## rock-salt ZrN (Fm-3m), (001) surface, 15.9 Å film
PBEsol results
mean distance to the nearest neighbour: 2.233 Å
distance between the film's outermost nuclei: 13.74 Å
shortest distance between two atoms: 2.142 Å

## CdSnTe$_{2}$ (R$\bar{3}$m), (11$\bar{2}$0) surface, thickness t = 4.4 Å
PBE results
mean distance to the nearest neighbour: 2.846 Å
distance between the film's outermost nuclei: 2.506 Å
shortest distance between two atoms: 2.818 Å

## MgZnO$_{2}$ (Cm), (0 1 0) surface, thickness t = 6.5 Å
LDA results
mean distance to the nearest neighbour: 1.889 Å
distance between the film's outermost nuclei: 4.950 Å
shortest distance between two atoms: 1.838 Å

## B2 NiAl, (1 1 0) surface, thickness t = 4.0 Å
PBEsol results
mean distance to the nearest neighbour: 2.449 Å
distance between the film's outermost nuclei: 2.145 Å
shortest distance between two atoms: 2.449 Å